First-principles data

When Cd$_{6}$ZnS$_{7}$ (No. 160) is calculated with PET-OMat-S (machine-learned potential), the bulk modulus is 55 GPa.

We ran HISS on ordered Al$_{1.5}$Ga$_{0.5}$CO (No. 42) and found that its bulk modulus is 163 GPa.

When BaPdPt$_{2}$O$_{6}$ (No. 65) is calculated with PBEsol, the bulk modulus is 182 GPa.

We ran PET-MAD-S 1.6+D3(BJ) (machine-learned potential) on BeZn$_{3}$SeTe$_{3}$ (No. 160) and found that its bulk modulus is 53 GPa.

We ran PBEsol on BaZn$_{2}$Al (No. 166) and found that its bulk modulus is 44 GPa.

When Cs$_{4}$IF$_{3}$ (No. 221) is calculated with PBEsol, the bulk modulus is 15 GPa.

When Ti4CN3 (I4/mmm) is calculated with PET-OMat-S (machine-learned potential), the bulk modulus is 262 GPa.

We ran PBEsol on aluminum niobate (No. 216) and found that its bulk modulus is 96 GPa.

When BaPbW$_{2}$O$_{6}$ (No. 225) is calculated with PET-OMAD-S (machine-learned potential), the bulk modulus is 201 GPa.

We ran PBEsol on ordered CuGaS$_{0.5}$Se$_{1.5}$ (No. 5) and found that its bulk modulus is 75 GPa.

When Co$_{2}$Pt$_{2}$NiAl (No. 99) is calculated with MACE-MPA-0 (machine-learned potential), the bulk modulus is 194 GPa.

When Ta$_{6}$NiPt (No. 200) is calculated with HISS, the bulk modulus is 239 GPa.

We ran r²SCAN on MgTaCu$_{2}$ (No. 225) and found that its bulk modulus is 143 GPa.

We ran HSE06 on Ge$_{3}$C (No. 186) and found that its bulk modulus is 102 GPa.

When HfPtNiSi2 (I-4m2) is calculated with PBEsol, the bulk modulus is 193 GPa.

When InAl$_{5}$P$_{6}$ (No. 146) is calculated with GFN1-xTB (tight binding), the bulk modulus is 69 GPa.

We ran PBEsol on MgNiAgIn (No. 216) and found that its bulk modulus is 102 GPa.

We ran PET-OMat-S (machine-learned potential) on Hf$_{2}$ZrTi$_{3}$Nb$_{3}$Pd$_{3}$ (No. 35) and found that its bulk modulus is 138 GPa.

When RaTe$_{3}$ (No. 113) is calculated with PBEsol+SOC, the bulk modulus is 30 GPa.

We ran PBEsol on SrMgCuZn (No. 160) and found that its bulk modulus is 39 GPa.

We ran PBEsol on Ni$_{2}$CuGa$_{4}$ (No. 139) and found that its bulk modulus is 134 GPa.

When BiIn2SbTe6 (Cm) is calculated with rVV10, the bulk modulus is 33 GPa.

We ran PBEsol on Co$_{3}$TlAl$_{2}$ (No. 123) and found that its bulk modulus is 169 GPa.

We ran SevenNet-l3i5 (machine-learned potential) on RuAgBi$_{2}$O$_{6}$ (No. 146) and found that its bulk modulus is 64 GPa.

We ran Stillinger-Weber (force field) on ordered Hg$_{0.6}$Zn$_{0.4}$S$_{0.2}$Te$_{0.8}$ (No. 8) and found that its bulk modulus is 50 GPa.

When rock-salt GaN (Fm-3m) is calculated with PBEsol, the bulk modulus is 231 GPa. In the lab, it shows a bulk modulus of 208 GPa (NaCl type, bulk material, high-pressure phase, high-pressure X-ray diffraction).

When NiZn2Si (I-4m2) is calculated with r²SCAN, the bulk modulus is 137 GPa.

We ran SevenNet-0+D3(BJ) (machine-learned potential) on ordered Bi$_{2}$Te$_{2}$Se$_{0.5}$S$_{0.5}$ (No. 10) and found that its bulk modulus is 41 GPa.

When SrMgAl4 (P6/mmm) is calculated with PET-MAD-S 1.6 (machine-learned potential), the bulk modulus is 46 GPa.

When Mg3Se2Te (Imm2) is calculated with PET-MAD-S 1.6 (machine-learned potential), the bulk modulus is 43 GPa.

We ran PBEsol on Mg2AgAlS4 (I-42m) and found that its bulk modulus is 65 GPa.

We ran PBEsol on KRbCl2F2 (Cmcm) and found that its bulk modulus is 22 GPa.